DFT results

With PBEsol, we obtain for Cu1 Ir2 Zn4 (space group Cmmm, #65) (on the lattice of Ir2AuZn4) a density of states within about 0.2 eV of the Fermi level of 0.273 states/eV per atom.
With vdW-DF3-opt2, we obtain for Al1 B2 Ru2 (space group P4/mbm, #127) a density of states within about 0.2 eV of the Fermi level of 0.408 states/eV per atom.